{"formula": "HfTi5Fe4Ni2", "sg": "I4/mmm", "xc": "DFT-PBEsol", "formation energy [eV per atom]": -0.39}
{"formula": "Se2 V1 Zn1", "sg": "P4̄m2, #115", "xc": "rVV10", "formation energy [eV per atom]": -0.28}
{"formula": "Br1 Cl1 F2 Rb1 Sc1", "sg": "I4/mmm, #139", "xc": "DFT-HSE06", "formation energy [eV per atom]": -3.03}
{"formula": "Ag7 Cu1", "sg": "Fmmm, #69", "xc": "DFT-PBEsol", "formation energy [eV per atom]": 0.04}